* ordered Ta0.25Nb0.75Se2 [P2/m], +0.75% [100] uniaxial strain: DFT-r2SCAN average DOS within approximately ±0.4 eV of the Fermi level 0.605 states/eV per atom, strain energy per atom 0.287 meV per atom, uniaxial stress σ (positive in tension) 0.476 GPa
* VTaNbC3 [P3m1]: DFT-r2SCAN average DOS within approximately ±0.4 eV of the Fermi level 0.423 states/eV per atom
* GaBiTe4 [P2/m]: PBE+D3(BJ) average DOS within approximately ±0.4 eV of the Fermi level 0.459 states/eV per atom
* Sn7Si5 [P3m1], (0001) plane strained biaxially by -1%: revPBE average DOS within approximately ±0.4 eV of the Fermi level 0.127 states/eV per atom
* CrN [I4/mmm], [110]–[001] shear strain: +0.75%: DFT-PBEsol (remark: doubtful) average DOS within approximately ±0.4 eV of the Fermi level 0.631 states/eV per atom
* TiMo3Te8 [P-6m2]: vdW-DF-cx average DOS within approximately ±0.4 eV of the Fermi level 0.289 states/eV per atom
* RbC8 [Fddd], -1.2% uniaxial strain along [010]: DFT-PBE (remark: doubtful) average DOS within approximately ±0.4 eV of the Fermi level 0.187 states/eV per atom
* BaSr2Nb3O9 [P4/mmm]: DFT-PBE (remark: doubtful) average DOS within approximately ±0.4 eV of the Fermi level 0.250 states/eV per atom
* Co2SiO4 [Fd-3m]: AM05+U (remark: doubtful: the average over energy may be far from the value at the Fermi level itself, and can even change the other way) average DOS within approximately ±0.4 eV of the Fermi level 0.601 states/eV per atom
* Cu2PI [P-6m2], at 6 GPa: DFT (LDA) average DOS within approximately ±0.4 eV of the Fermi level 0.328 states/eV per atom
* Ru3IrO8 [Cmmm], (010) plane strained biaxially by -2%: DFT-PBE average DOS within approximately ±0.4 eV of the Fermi level 0.569 states/eV per atom, strain energy per atom 18.77 meV per atom, mean in-plane stress σ∥ (positive = tensile) -14.20 GPa
* HfWVC3 [P-3m1]: DFT-PBEsol average DOS within approximately ±0.4 eV of the Fermi level 0.435 states/eV per atom
* HfZrN [Pm], (001) plane strained biaxially by +0.75%: DFT-r2SCAN average DOS within approximately ±0.4 eV of the Fermi level 0.439 states/eV per atom, strain energy per atom 0.623 meV per atom, mean in-plane stress σ∥ (positive = tensile) 2.616 GPa
* NiPtAg2Au4 [P4/mmm]: DFT-PBEsol average DOS within approximately ±0.4 eV of the Fermi level 0.508 states/eV per atom
* Ti3Mo3C4Si2 [P3m1], +1.6% biaxial strain parallel to (0001), zero out-of-plane strain: DFT-PBEsol average DOS within approximately ±0.4 eV of the Fermi level 0.511 states/eV per atom, strain energy per atom 8.327 meV per atom, mean in-plane stress σ∥ (positive = tensile) 7.604 GPa
* Ta2InSnS4 [P-6m2], +0.75% [0001] uniaxial strain: DFT-PBEsol average DOS within approximately ±0.4 eV of the Fermi level 0.348 states/eV per atom, strain energy per atom 0.517 meV per atom, uniaxial stress σ (positive in tension) 1.134 GPa
* ordered Hg0.25Zn0.75Ba0.5Ca0.5O2 [P4/mmm], -0.8% [100] uniaxial strain: DFT-PBE average DOS within approximately ±0.4 eV of the Fermi level 0.128 states/eV per atom
* W3Mo5N8 [P-6m2]: DFT-r2SCAN average DOS within approximately ±0.4 eV of the Fermi level 0.364 states/eV per atom
* ordered Sb2Se0.75Te0.25 [P3m1], (0001) plane strained biaxially by -3.6%: DFT-r2SCAN average DOS within approximately ±0.4 eV of the Fermi level 0.375 states/eV per atom, strain energy per atom 18.01 meV per atom, mean in-plane stress σ∥ (positive = tensile) -2.811 GPa
* TiTa2NbO8 [C2/m], lattice parameters set to TiV2NbO8 values: DFT-r2SCAN average DOS within approximately ±0.4 eV of the Fermi level 0.520 states/eV per atom
* Li7HfO6 [R3]: WC average DOS within approximately ±0.4 eV of the Fermi level 0.393 states/eV per atom
* Ta5MoC3N3 [P3m1], -2% [11-20] uniaxial strain: DFT (LDA) average DOS within approximately ±0.4 eV of the Fermi level 0.335 states/eV per atom, strain energy per atom 7.596 meV per atom, uniaxial stress σ (positive in tension) -11.84 GPa
* NbSi2C3 [P3m1]: rev-vdW-DF2 (remark: doubtful: the average over energy may be far from the value at the Fermi level itself, and can even change the other way) average DOS within approximately ±0.4 eV of the Fermi level 0.303 states/eV per atom
* Mn3O4 [Fd-3m], under an applied pressure of 8 GPa: DFT-PBEsol (remark: doubtful) average DOS within approximately ±0.4 eV of the Fermi level 0.658 states/eV per atom, spin polarisation in the vicinity of the Fermi level 38.47 %
* Zr3Si3C4Ge2 [P3m1]: DFT (LDA) average DOS within approximately ±0.4 eV of the Fermi level 0.320 states/eV per atom
* Hf3Si4C3Ge4 [R3m]: DFT-PBEsol average DOS within approximately ±0.4 eV of the Fermi level 0.412 states/eV per atom
* InB7P8 [Pmm2], under an applied pressure of 1.5 GPa: GFN1-xTB (tight binding) (remark: doubtful: it relaxed to a cell whose proportions differ from the given one's by over 8%) average DOS within approximately ±0.4 eV of the Fermi level 0.103 states/eV per atom
* PbSi2Ge3 [C222], +1.5% biaxial strain in the (010) plane: DFT-PBEsol average DOS within approximately ±0.4 eV of the Fermi level 0.093 states/eV per atom
* wurtzite MnO, without spin polarization: AM05 average DOS within approximately ±0.4 eV of the Fermi level 0.803 states/eV per atom
* TiIrO4 [P2_1/c], -1.5% [001] uniaxial strain: PBEsol+U average DOS within approximately ±0.4 eV of the Fermi level 0.372 states/eV per atom, strain energy per atom 1.342 meV per atom, uniaxial stress σ (positive in tension) -2.571 GPa
* Li12Bi4SO11 [Amm2]: DFT-PBEsol average DOS within approximately ±0.4 eV of the Fermi level 0.208 states/eV per atom
* Ti2Pt3Se10 [P-3m1]: GFN1-xTB (tight binding) average DOS within approximately ±0.4 eV of the Fermi level 0.831 states/eV per atom